First-principles data

At the PBEsol level, HgInGaTe4 (I-4) shows a formation enthalpy of -0.26 eV/atom.
According to AM05, SrCu2O3 (Pmmn) (remark: doubtful: it includes the strain energy of another functional's geometry) has a formation enthalpy of -1.33 eV/atom.
At the SCAN level, NaLaTe2 (R-3m) (remark: doubtful: it includes the strain energy of another functional's geometry) shows a formation enthalpy of -1.59 eV/atom.
At the PET-OMat-S (machine-learned potential) level, Pt8GeSi3 (Pm) shows a formation enthalpy of -0.56 eV/atom.
At the PBE+D3(BJ) level, V2WMoS8 (Pmm2) shows a formation enthalpy of -0.97 eV/atom.
At the r2SCAN level, Li2GeS3 (Cc) (remark: doubtful: it includes the strain energy of another functional's geometry) shows a formation enthalpy of -1.04 eV/atom.
According to PBEsol, Ga4PBi2Sb (I-42m) has a formation enthalpy of -0.06 eV/atom.
At the AM05 level, RuNiSi2 (P4/mmm) (remark: doubtful: it includes the strain energy of another functional's geometry) shows a formation enthalpy of -0.59 eV/atom.
At the r2SCAN level, 2H-NbS2 (remark: doubtful: it includes the strain energy of another functional's geometry) shows a formation enthalpy of -1.21 eV/atom. When NbS2 (phase not stated) is measured, the formation enthalpy is -356 kJ/mol (298.15 K).
At the PBEsol level, LiGe (I41/amd) shows a formation enthalpy of -0.31 eV/atom.
At the PBEsol level, W2GeSi3 (Cmmm) shows a formation enthalpy of -0.33 eV/atom.
According to SevenNet-0 (machine-learned potential), Al5PAs4 (I-4) has a formation enthalpy of -0.53 eV/atom.